DFT results

crystal & case & method & remark & O 1s XPS binding energy shift (initial-state approximation) referenced to the mean of all O sites in the defect-free film [eV] & initial-state contribution to the O 1s binding energy shift, referenced to the same atom with no defect present [eV] \\
\hline
amorphous InGaZnO$_4$ quenched at 270 K/ps & O atom (bonded to 3 In; 2.77 Å from the defect) at an O vacancy holding one H (charge +1; as H on metal; the missing O was bonded to 2 In, 1 Ga and 1 Zn; nearest metals Ga at 1.8 Å, In at 2.2 Å, In at 2.3 Å, Zn at 2.4 Å and In at 3.6 Å) & r2SCAN & not checked against measurements; a learned potential made the glass; without the cell's charged background, about 0.2 eV higher per unit of positive charge; with the core hole its sign may differ & -0.09 & 0.31 \\